Computed values

Within r2SCAN, As₄Si₃ (P-43m, No. 215) is found to have a mean on site force constant (Si) of 190 N/m and a mean on site force constant (As) of 157 N/m. Within r2SCAN, Sb₃SiZr₅ (P6₃/mcm, No. 193) is found to have a phonon energy below which half of the resistivity at 77 K lies of 15 meV. cobalt arsenic sulfide (Pmn2₁, No. 31) was studied in r2SCAN, where its vibrational free energy (50 K) equals 49 meV/atom, its vibrational free energy (100 K) equals 48 meV/atom, its vibrational free energy (200 K) equals 39 meV/atom, its vibrational free energy (298 K) equals 20 meV/atom, its vibrational free energy (600 K) equals -76 meV/atom and its vibrational free energy (1000 K) equals -262 meV/atom. tetragonal double perovskite Sr2CdWO6 (I4/m) was studied in r2SCAN (remark: has imaginary modes), where its most imaginary phonon frequency equals -85 cm-1 and its highest phonon frequency equals 839 cm-1. AlHSiSr (P3m1, No. 156) was studied in r2SCAN, where its largest longitudinal e equals 0.62 C/m², its largest longitudinal d equals 8.9 pC/N, its largest shear d equals 8.7 pC/N, its size of hydrostatic d equals 8.2 pC/N, its largest longitudinal g equals 55.3 mV m/N and its largest thickness coupling k2 equals 3.4 %. Within r2SCAN, AgAsMgO₄ (I-4, No. 82) (remark: signs depend on the cell's orientation) is found to have a piezoelectric stress coefficient (e14) of -0.17 C/m², a piezoelectric stress coefficient (e15) of -0.04 C/m², a piezoelectric stress coefficient (e31) of -0.01 C/m² and a piezoelectric stress coefficient (e36) of -0.30 C/m². Within r2SCAN, RbLi2(BH4)3 (P6222) is found to have a refractive indices for light polarised (across c) of 1.551 and a refractive indices for light polarised (along c) of 1.548. Within HSE06 + SOC, electron transport in BiCsO₂ (C2/c, No. 15) is found to have a highest power factor over relaxation time (300 K) of 10 ×10¹⁰ W/(m K² s), a highest power factor over relaxation time (600 K) of 26 ×10¹⁰ W/(m K² s) and a highest power factor over relaxation time (900 K) of 38 ×10¹⁰ W/(m K² s). Within r²SCAN+rVV10, AsGeTe (Pnna, No. 52) (calculated at 300 K) is found to have a lattice thermal conductivity (a) of 3.3 W/(m K), a lattice thermal conductivity (b) of 3.0 W/(m K) and a lattice thermal conductivity (c) of 0.57 W/(m K). Within r²SCAN+U, CoF₅Sr (C2/c, No. 15) (remark: without LO-TO splitting) is found to have a top optical phonon of 597 cm⁻¹. Electron transport in dicesium disulfide (Immm, No. 71) was studied in r²SCAN + SOC, where its highest power factor over relaxation time (300 K) equals 6.7 ×10¹⁰ W/(m K² s), its highest power factor over relaxation time (600 K) equals 18 ×10¹⁰ W/(m K² s) and its highest power factor over relaxation time (900 K) equals 28 ×10¹⁰ W/(m K² s). ordered Mg₀.₅Cd₀.₅Se (I-42d, No. 122) was studied in r²SCAN+rVV10, where its rms displacement along one axis at 0 K (Mg) equals 0.061 Å, its rms displacement along one axis at 0 K (Cd) equals 0.047 Å and its rms displacement along one axis at 0 K (Se) equals 0.046 Å. Within HSE06 + SOC, holes in Na2ZnSi2O6 (Fdd2) (remark: The holes are so heavy that they may hop rather than move in bands, which the calculation assumes) is found to have a Seebeck coefficient at 300 K (doping 1e+18 per cm³) of 817 μV/K, a Seebeck coefficient at 300 K (doping 1e+19 per cm³) of 619 μV/K, a Seebeck coefficient at 300 K (doping 1e+20 per cm³) of 421 μV/K and a Seebeck coefficient at 300 K (doping 1e+21 per cm³) of 225 μV/K. P-type transport in LaO₆SbSn (P312, No. 149) was studied in HSE06 + SOC, where its Seebeck coefficient at 600 K (doping 1e+18 per cm³) equals 833 μV/K, its Seebeck coefficient at 600 K (doping 1e+19 per cm³) equals 634 μV/K, its Seebeck coefficient at 600 K (doping 1e+20 per cm³) equals 436 μV/K and its Seebeck coefficient at 600 K (doping 1e+21 per cm³) equals 238 μV/K. Within r²SCAN + SOC, holes in PtSi3As2 (P1) (remark: The undoped crystal's own electrons and holes change the coefficient by 10 μV/K or more up to 10¹⁸ per cm³ at 600 K and up to 10¹⁹ at 900 K, and the second set's often at heavier doping and lower temperature too. Those values, of which some even have their sign reversed, hang on the gap, and on giving electrons and holes the same relaxation time. r2SCAN usually makes a gap too narrow. HSE06 gives these bands a gap of 0.76 eV) is found to have a Seebeck coefficient at 600 K (doping 1e+18 per cm³) of 449 μV/K, a Seebeck coefficient at 600 K (doping 1e+19 per cm³) of 417 μV/K, a Seebeck coefficient at 600 K (doping 1e+20 per cm³) of 233 μV/K and a Seebeck coefficient at 600 K (doping 1e+21 per cm³) of 86 μV/K. Within r²SCAN+rVV10, TlDyTe2 (R-3m) is found to have a rms displacement along one axis at 0 K (Tl) of 0.045 Å, a rms displacement along one axis at 0 K (Dy) of 0.037 Å and a rms displacement along one axis at 0 K (Te) of 0.040 Å.